We ran HSE06 with spin–orbit coupling on electrons in RbVO2(SO4)·3H2O (space group P21) (remark: The electrons are so heavy that they may hop rather than move in bands, which the calculation assumes) and found that its Seebeck coefficient α for a doping density of 1e+18/cm³ at 900 K is -800 μV K⁻¹, its Seebeck coefficient α for a doping density of 1e+19/cm³ at 900 K is -602 μV K⁻¹, its Seebeck coefficient α for a doping density of 1e+20/cm³ at 900 K is -403 μV K⁻¹ and its Seebeck coefficient α for a doping density of 1e+21/cm³ at 900 K is -198 μV K⁻¹.

When p-type conduction in SrLaAuO3 (space group Cmcm) is calculated with HSE06 with spin–orbit coupling, the Seebeck coefficient α for a doping density of 1e+18/cm³ at 900 K is 794 μV K⁻¹, the Seebeck coefficient α for a doping density of 1e+19/cm³ at 900 K is 596 μV K⁻¹, the Seebeck coefficient α for a doping density of 1e+20/cm³ at 900 K is 398 μV K⁻¹ and the Seebeck coefficient α for a doping density of 1e+21/cm³ at 900 K is 204 μV K⁻¹.

We ran HSE06 with spin–orbit coupling on electrons in Ag2GaAlTe4 (space group I-4) and found that its Seebeck coefficient α for a doping density of 1e+18/cm³ at 900 K is -466 μV K⁻¹, its Seebeck coefficient α for a doping density of 1e+19/cm³ at 900 K is -285 μV K⁻¹ and its Seebeck coefficient α for a doping density of 1e+20/cm³ at 900 K is -161 μV K⁻¹.

We ran r²SCAN with spin–orbit coupling on p-type conduction in BaZnV2O7 (space group P21/c) (remark: The holes are so heavy that they may hop rather than move in bands, which the calculation assumes) and found that its Seebeck coefficient α for a doping density of 1e+18/cm³ at 900 K is 792 μV K⁻¹, its Seebeck coefficient α for a doping density of 1e+19/cm³ at 900 K is 594 μV K⁻¹, its Seebeck coefficient α for a doping density of 1e+20/cm³ at 900 K is 395 μV K⁻¹ and its Seebeck coefficient α for a doping density of 1e+21/cm³ at 900 K is 198 μV K⁻¹.

When p-type conduction in Ca2ZrTiGe2O10 (space group P-1) is calculated with r²SCAN with spin–orbit coupling, the Seebeck coefficient α for a doping density of 1e+18/cm³ at 900 K is 824 μV K⁻¹, the Seebeck coefficient α for a doping density of 1e+19/cm³ at 900 K is 626 μV K⁻¹, the Seebeck coefficient α for a doping density of 1e+20/cm³ at 900 K is 428 μV K⁻¹ and the Seebeck coefficient α for a doping density of 1e+21/cm³ at 900 K is 235 μV K⁻¹.

When p-type conduction in ordered Hf0.5Ti0.5S2 (space group P2/m) is calculated with r²SCAN with spin–orbit coupling (remark: The undoped crystal's own electrons and holes change the coefficient by 10 μV/K or more up to 10¹⁹ per cm³ at 600 K and up to 10¹⁹ at 900 K, and the second set's often at heavier doping and lower temperature too. Those values hang on the gap, and on giving electrons and holes the same relaxation time. r2SCAN usually makes a gap too narrow. HSE06 gives these bands a gap of 1.08 eV), the Seebeck coefficient α for a doping density of 1e+18/cm³ at 900 K is 99 μV K⁻¹, the Seebeck coefficient α for a doping density of 1e+19/cm³ at 900 K is 227 μV K⁻¹, the Seebeck coefficient α for a doping density of 1e+20/cm³ at 900 K is 302 μV K⁻¹ and the Seebeck coefficient α for a doping density of 1e+21/cm³ at 900 K is 132 μV K⁻¹.

When conduction electrons in wurtz-stannite Ag2CdSnS4 is calculated with HSE06 with spin–orbit coupling, the Seebeck coefficient α for a doping density of 1e+18/cm³ at 900 K is -419 μV K⁻¹, the Seebeck coefficient α for a doping density of 1e+19/cm³ at 900 K is -229 μV K⁻¹ and the Seebeck coefficient α for a doping density of 1e+20/cm³ at 900 K is -84 μV K⁻¹.

When conduction electrons in ordered MgSe0.75S0.25 (space group Pmn21) is calculated with r²SCAN with spin–orbit coupling, the Seebeck coefficient α for a doping density of 1e+18/cm³ at 900 K is -451 μV K⁻¹, the Seebeck coefficient α for a doping density of 1e+19/cm³ at 900 K is -258 μV K⁻¹ and the Seebeck coefficient α for a doping density of 1e+20/cm³ at 900 K is -98 μV K⁻¹.

We ran HSE06 with spin–orbit coupling on conduction electrons in ordered Mg0.5Zn0.5Te (space group R3m) and found that its Seebeck coefficient α for a doping density of 1e+18/cm³ at 900 K is -401 μV K⁻¹, its Seebeck coefficient α for a doping density of 1e+19/cm³ at 900 K is -214 μV K⁻¹ and its Seebeck coefficient α for a doping density of 1e+20/cm³ at 900 K is -90 μV K⁻¹.

We ran r²SCAN with spin–orbit coupling on conduction electrons in In7RhGeO8 (space group F-43m) and found that its Seebeck coefficient α for a doping density of 1e+18/cm³ at 900 K is -419 μV K⁻¹, its Seebeck coefficient α for a doping density of 1e+19/cm³ at 900 K is -235 μV K⁻¹ and its Seebeck coefficient α for a doping density of 1e+20/cm³ at 900 K is -90 μV K⁻¹.

When holes in TiGe2O6 (space group C2/c) is calculated with r²SCAN with spin–orbit coupling, the Seebeck coefficient α for a doping density of 1e+18/cm³ at 900 K is 814 μV K⁻¹, the Seebeck coefficient α for a doping density of 1e+19/cm³ at 900 K is 616 μV K⁻¹, the Seebeck coefficient α for a doping density of 1e+20/cm³ at 900 K is 418 μV K⁻¹ and the Seebeck coefficient α for a doping density of 1e+21/cm³ at 900 K is 222 μV K⁻¹.

When conduction electrons in benitoite-type BaSnSi3O9 is calculated with r²SCAN with spin–orbit coupling, the Seebeck coefficient α for a doping density of 1e+18/cm³ at 900 K is -553 μV K⁻¹, the Seebeck coefficient α for a doping density of 1e+19/cm³ at 900 K is -356 μV K⁻¹ and the Seebeck coefficient α for a doping density of 1e+20/cm³ at 900 K is -172 μV K⁻¹.